Compound  Symmetry  Case  Functional  Remark  Result
Cu₃Nb₂O₈  P1̄  Cr_Cu (site 1 of 2), 1/6 substitution  PBEsol  not the ground state; doubtful: the moment doesn't fit the electron count, so bands are partly filled on this k-mesh  density of states within about 0.4 eV of the Fermi level 0.379 states/eV per atom; spin polarisation near the Fermi level 14.06 %; net spin moment of the cell 3.243 μB; largest spin moment on one atom 2.133 μB
LuMoO₆Ra₂  Fm3̄m  neutral Lu_Ra, 40 atoms per supercell  HSE06  -  density of states within about 0.4 eV of the Fermi level 0.409 states/eV per atom
As₂NbSi₂Ti  P4mm  neutral Vac_As (next to 4 As, 4 Nb and 1 Ti), 24 atoms per supercell  HSE06  -  density of states within about 0.4 eV of the Fermi level 0.309 states/eV per atom
Fe₃Ni  R3̄m  -  rVV10  -  density of states within about 0.4 eV of the Fermi level 1.019 states/eV per atom; spin polarisation near the Fermi level -36.37 %; largest spin moment on one atom 2.509 μB
CoPd₃Si₄  Pm  -  r2SCAN  -  density of states within about 0.4 eV of the Fermi level 0.262 states/eV per atom
Al₄Fe₂Sc  I4/mmm  Ge_Al, 1/16 substitution  r2SCAN+rVV10  -  density of states within about 0.4 eV of the Fermi level 0.497 states/eV per atom; spin polarisation near the Fermi level -14.98 %; net spin moment of the cell 16.51 μB; largest spin moment on one atom 2.335 μB
GeSeZn  P3m1  -  LDA  -  density of states within about 0.4 eV of the Fermi level 0.331 states/eV per atom
V3Mo3B4  C2  Ti substituting for V (6-fold site), 1 in 9  LDA  -  density of states within about 0.4 eV of the Fermi level 0.453 states/eV per atom
AlCaGePd  R3m  -  r2SCAN  -  density of states within about 0.4 eV of the Fermi level 0.450 states/eV per atom
scandium monotelluride  P6₃/mmc  Sn_Sc, 6.25% Sn doping  HSE06  -  density of states within about 0.4 eV of the Fermi level 0.458 states/eV per atom
Ge₂PdY₃Zn₃  P31m  neutral Zn_Ge, 54 atoms per supercell  r2SCAN  -  density of states within about 0.4 eV of the Fermi level 0.394 states/eV per atom
B2 RhAl  Pm-3m  Ru substituting for Al, 3.12% Ru  r2SCAN  -  density of states within about 0.4 eV of the Fermi level 0.358 states/eV per atom
Ca2RhPdN  P4/mmm  -  r2SCAN  -  density of states within about 0.4 eV of the Fermi level 0.413 states/eV per atom
Cu₆GaIn  P6̄m2  Pd_Cu (site 1 of 2), 1/36 substitution  GAM  -  density of states within about 0.4 eV of the Fermi level 0.290 states/eV per atom
cubic perovskite BaNbO3  Pm-3m  Re substituting for Nb, 1 in 8  r2SCAN  doubtful  density of states within about 0.4 eV of the Fermi level 0.245 states/eV per atom
AgCoRu  P2/m  -  PBEsol  -  density of states within about 0.4 eV of the Fermi level 1.338 states/eV per atom; spin polarisation near the Fermi level -27.93 %; largest spin moment on one atom 1.830 μB
CuSb₃Ti₅  P6₃/mcm  As_Sb, 1/12 substitution  PBEsol  -  density of states within about 0.4 eV of the Fermi level 0.738 states/eV per atom
Ba₂O₅V₂  P4/mmm  -  r2SCAN  -  density of states within about 0.4 eV of the Fermi level 0.537 states/eV per atom
Ge₃Si₃Ta₂W  C2  neutral Vac_Ta, 27 atoms per supercell  r2SCAN+rVV10  -  density of states within about 0.4 eV of the Fermi level 0.278 states/eV per atom
FK₂N₂  P1̄  -  HSE06  -  density of states within about 0.4 eV of the Fermi level 0.326 states/eV per atom
C₂CaCoFe  I4̄m2  -  HSE06  -  density of states within about 0.4 eV of the Fermi level 0.215 states/eV per atom
Al₃La₂SiZn₄  C222  -  TM  -  density of states within about 0.4 eV of the Fermi level 0.279 states/eV per atom
C₇Nb₂Ta₂V₃  R3̄m  -  BEEF-vdW  -  density of states within about 0.4 eV of the Fermi level 0.484 states/eV per atom
filled skutterudite Fe₄P₁₂Y  -  Se_P, 8.33% Se doping  PBEsol  doubtful: the average over energy may be far from the value at the Fermi level itself, and can even change the other way  density of states within about 0.4 eV of the Fermi level 0.128 states/eV per atom